First-principles data

At the r2SCAN molecular dynamics level, one impact of a neutral 25 eV Br atom on Br/Si(100)-(2×1) (two Br per dimer, one on each atom) (perpendicular incidence, path 0.93 Å from Br lying 2.1 Å above the top and 0.70 Å from Si lying at the top itself, slab temperature 0 K, depths referenced to the highest host atom, positive downward) (remark: one trajectory, not a mean) shows a change in potential energy ΔU at t = 1.2 fs of -0.22 eV, a change in potential energy ΔU at t = 9.2 fs of -0.27 eV, a change in potential energy ΔU at t = 17.3 fs of -0.26 eV, a change in potential energy ΔU at t = 25.4 fs of 0.83 eV, a change in potential energy ΔU at t = 34.1 fs of 7.28 eV and a change in potential energy ΔU at t = 37 fs of 9.01 eV. According to r2SCAN molecular dynamics, one impact of a neutral 50 eV Ar atom on fluorinated monoclinic HfO2 ((-111) face) with 18.3 F per nm², after substitution of 2 F for O at 4.6 per nm² (normal incidence, impact parameters 0.85 Å to F (2.1 Å deep) and 1.61 Å to Hf (2.9 Å deep), slab at 0 K, depth measured from the topmost host atom, positive inward) (remark: one trajectory, not a mean) has a change in potential energy ΔU at t = 315.8 fs of 17.73 eV and a change in potential energy ΔU at t = 399.8 fs of 15.42 eV.